Simulation summary

Formula & Space group & System & Functional & Remark & me* [m_e] \\
\hline
monoclinic Cs3Tl2GaO6 & C2/m, monoclinic & biaxially strained by +0.75% in the (010) plane & HLE16 & - & 0.43 \\
tetragonal Na5CuO2Te & P4/mmm, tetragonal & +2.4% shear, axes [100] and [001] & DFT (r2SCAN) & doubtful: the cell may not be fully relaxed & 0.62 \\
tetragonal CsKCa2As2 & P4mm, tetragonal & - & LDA+SOC & - & 0.24 \\
monoclinic KInP2S7 & C2, monoclinic & - & DFT-PBEsol & - & 1.29 \\
C54H58Ge2 & P-1 & - & MGGAC & doubtful & 1.52 \\
orthorhombic CSe2 & Pbcn, orthorhombic & - & GLLB-SC & doubtful & 1.46 \\
YHfNO2 & I212121 & - & r2SCAN+rVV10 & - & 0.57 \\
monoclinic MgZn2Cl6 & C2/m, monoclinic & biaxially strained by -2.25% in the (001) plane & vdW-DF-cx & - & 0.45 \\
rhombohedral Pb2ScBiO6 & R-3, rhombohedral & +1.5% strain along [0001], no Poisson relaxation & optPBE-vdW & - & 0.56 \\
MgSiO3 post-perovskite & - & uniaxial [100] strain of +2.4% & AK13 & - & 0.44 \\
orthorhombic LiTaO3 & Pnma, orthorhombic & 3 GPa & DFT (r2SCAN) & - & 1.12 \\
tetragonal Nb2Ir2GaBi & I-42d, tetragonal & fixed Nb2Co2GaBi cell & DFT (r2SCAN) & doubtful & 0.22 \\
rhombohedral KBrI6 & R-3m, rhombohedral & - & DFT (r2SCAN) & - & 0.23 \\
rhombohedral InAl6P7 & R3m, rhombohedral & uniaxial [11-20] strain of -2% & DFT-PBEsol & - & 0.33 \\
monoclinic Ba2SrO3 & C2/m, monoclinic & C2-ordered & DFT (LDA) & doubtful & 0.47 \\
tetragonal Ba2GaNbO6 & P4/mmm, tetragonal & uniaxial [100] strain of -0.8% & DFT (r2SCAN) & doubtful & 0.45 \\